Simulation summary

- GdY3Te4I4 [Cmm2]: DFT-r2SCAN cell volume per atom 40.5 A^3/atom
- Ag2CdSnTeSe3 [Cm]: the study of doping limits (r2SCAN+rVV10, against HSE06's band edges) n-type doping limit below the conduction band minimum -0.05 eV, p-type doping limit above the VBM 0.03 eV
- Mg2Cu3Zn [P-3m1]: r2SCAN+rVV10 crystal density 6.08 g/cm3, energy above the convex hull of competing phases 102 meV atom⁻¹, cohesive energy Ec 3.01 eV/atom, electronic density of states at the Fermi level N(EF) 0.27 per eV per atom
- Zr6Rh7Ga16 [Fm-3m], (100)-oriented surface: DFT-PBEsol surface energy per unit area 1.76 J/m2
- Zr7NbN8 [Fm-3m]: DFT-r2SCAN B0 269 GPa
- TlGeS2 [Pnma]: DFT-HSE06 calculated bandgap energy 2.28 eV
- La8Ga2Ti2O19 [P-1]: DFT-r2SCAN B0 112 GPa
- rutile HfO2 [P42/mnm]: DFT-HSE06 calculated bandgap energy 5.63 eV [measured: HfO2 (phase not stated): band gap 6.0 eV]
- BaTbAgS3 [C2/m]: DFT-r2SCAN (remark: 4f levels left out) calculated bandgap energy 1.27 eV
- Pd5Si2 [C2/c], (20-1)-oriented surface: DFT-r2SCAN workfunction 5.02 eV
- Ta2NbAu2 [I4/mmm], (001)-oriented surface: RPBE CO adsorption energy using the revised PBE functional of Hammer, Hansen and Nørskov -0.58 eV
- Mo3Mn3B4 [Amm2]: DFT-r2SCAN (remark: the magnetic order is undecided) net spin moment 0.00 μ_B/atom
- Ba5SrO6 [C2/m]: DFT-PBEsol crystal density 6.02 g/cm3, energy above the convex hull of competing phases 11 meV atom⁻¹
- La17Sn6MoO36 [P1]: DFT-r2SCAN calculated bandgap energy 1.18 eV
- Y5S6 [C2/m]: DFT-r2SCAN net spin moment 0.00 μ_B/atom
- CrBe15Si16As32 [I-4]: DFT-r2SCAN crystal density 4.11 g/cm3, energy above the convex hull of competing phases 24 meV atom⁻¹, cohesive energy Ec 3.82 eV/atom
- MgAs2O6 [P-31m]: DFT-HSE06 calculated bandgap energy 5.46 eV
- antiperovskite Ni3CdN, (111)-oriented surface, non-spin-polarized: DFT-r2SCAN workfunction 4.94 eV
- MgAl2Se4 [R-3m]: HSE06+D3 calculated smallest valence-to-conduction band separation at the same k-point 2.26 eV, calculated band gap in the presence of spin-orbit coupling 2.12 eV, crystal density 4.08 g/cm3, energy above the convex hull of competing phases 43 meV atom⁻¹
- In36OsTe17Se18 [Cm]: r2SCAN+rVV10 cell volume per atom 31.7 A^3/atom
- La6WO12 [R-3]: r2SCAN+rVV10 cell volume per atom 15.9 A^3/atom
- Li17IrTa18O36 [P-3m1]: DFT-r2SCAN net spin moment 0.00 μ_B/atom
- SrBe2P2 [I4/mmm], (103)-oriented surface: the study of adsorption in HSE06 (starting from r2SCAN's structures) HSE06 ΔE_ads(O) -0.01 eV, HSE06 ΔE_ads(S) -0.53 eV, difference in adsorption energies (O minus S) at the HSE06 level 0.52 eV
- Er4Zr3O12 [P-1]: DFT-r2SCAN shear modulus of elasticity 84 GPa, Young's modulus of elasticity 218 GPa
- Al11O15N [P1]: DFT-r2SCAN crystal density 3.69 g/cm3, energy above the convex hull of competing phases 53 meV atom⁻¹, cohesive energy Ec 6.35 eV/atom
- Sc2Ti2N3 [C2/m]: DFT-r2SCAN net spin moment 0.00 μ_B/atom
- scheelite ZrGeO4: G0W0 with the Bethe-Salpeter equation (from r2SCAN) lowest direct exciton energy (G0W0+BSE) 5.77 eV, calculated exciton binding energy included in the optical gap 0.67 eV
- Ga2Ti2O7 [P21/c]: DFT-HSE06 HSE06 Fermi surface complexity factor for electrons 2.2, effective mass m* of electrons along the axis of smallest mass from the HSE06 hybrid functional 2.93 m0, largest principal electron effective mass (HSE06) 10.89 m0, minimum vertical separation between the two lowest conduction bands near the CBM (HSE06) 0.04 eV, assured HSE06 conduction-band complexity factor 2.2, assured electron density-of-states effective mass (HSE06) 6.51 m0
- Ti5Ga2C3 [R-3m]: DFT-r2SCAN net spin moment 0.00 μ_B/atom
- Rb4HgSe3 [Cc]: DD-RSH-CAM with spin-orbit coupling calculated bandgap energy 3.44 eV
- Y2PtGe [P2_1/m], interstitial carbon atom (C_i): DFT-PBEsol C binding energy (one added atom) -1.17 eV, V(host + one C atom) − V(host) -0.6 Å3, net spin moment change of the simulation cell after inserting one carbon atom 0.00 μB
- CaLa2Te4 [I-42d]: DFT-r2SCAN formation energy from the elements -1.87 eV/atom